Calculated properties

## amorphous InGaZnO4 (a-InGaZnO4), O atom (bonded to 1 In, 1 Ga and 1 Zn; 3.73 Å from the defect) at interstitial H (charge +1; as a hydroxyl; nearest metals Ga at 2.4 Å, Zn at 2.5 Å, Zn at 2.7 Å, Zn at 2.8 Å and Ga at 2.9 Å)
HSE06 on r2SCAN geometries results
remark: such values missed their lab check; a learned potential made the glass; includes a lasting rearrangement of the glass
¹⁷O quadrupole coupling constant (C_Q): 5.81 MHz